Computed values

Compound  Theory  Ti-C bond length in the transition state (breaking bond) [Å]  TS imaginary mode frequency with a frozen slab (absolute value) [cm^-1]  net adsorbate charge at the transition state from Bader analysis [e]  ZPE correction to the forward barrier [eV]
the reaction Ti(NH2)Cp2* → Ti(NH2)(Cp)* + (Cp)* on N/Ti-terminated TiN(100)  rev-vdW-DF2  3.07  94  -0.40  -0.01
the reaction Ti(N(CH3)2)3(Cp)* → Ti(N(CH3)2)3* + (Cp)* on Si/Ti-terminated C54-TiSi2(131) (axes a < b < c)  rev-vdW-DF2  2.96  44  -0.35  0.01